According to ωB97M-V/SMD//B3LYP-D4 with no outer waters, the water-solvated [Ca(SO4)(H2O)7] complex (square antiprismatic, singlet, ligand bound by 1 sulfuryl O; ligand, in any protonation state: sulfate) has a Wiberg bond order between Ca and the ligand's sulfuryl O of 0.07, a lowest Ca–OH2 Wiberg bond index of 0.05 and a largest Ca–O(water) Wiberg bond index of 0.06.